compound  symmetry  system  functional  remark  result
Sr2CaZr3N6  C2/m  -  DFT (r2SCAN)  -  volume 14.2 Å³ per atom
Ca3MgRh4N4 (calcium magnesium rhodium nitride)  #121  -  MS-B86bl  -  density of states within about 0.4 eV of the Fermi level 0.426 states/eV per atom; energy of mixing from CaRhN and MgRhN in the P42/mmc structure 7.777 meV/atom
GeSi3  #63  -2.25% biaxial strain in the (001) plane  DFT (LDA)  -  volume 19.7 Å³ per atom
Ba4Y3LuO10 (barium yttrium lutetium oxide)  #8  -3% biaxial strain in the (010) plane  DFT (r2SCAN)  -  static dielectric constant 16.1
SnHf2S4TeSe  #8  +1.12% shear strain between [100] and [010]  r2SCAN+D3(BJ)  -  mean distance to the nearest neighbour 2.572 Å; shortest distance from Te to its first shell of neighbours 2.890 Å; longest distance from Te to its first shell of neighbours 2.985 Å
cubic ZrCaF6  #225  -  DFT-PBEsol  -  lowest optical phonon at the zone centre (negative if imaginary) 30.35 cm⁻¹
BaCaPtO3 (barium calcium platinum oxide)  #12  -  MACE-MPA-0 (machine-learned potential)  without LO-TO splitting  highest zone-center phonon frequency 562 cm⁻¹
Ta-Mo-W compound Ta4MoW5  #123  -  DFT-PBEsol  -  elastic constant C33 439.4 GPa; elastic constant C44 94.03 GPa; Poisson's ratio (Hill average) 0.332; longitudinal speed of sound in a polycrystal 4.807 km/s; transverse speed of sound in a polycrystal 2.412 km/s; elastic Debye temperature 317.7 K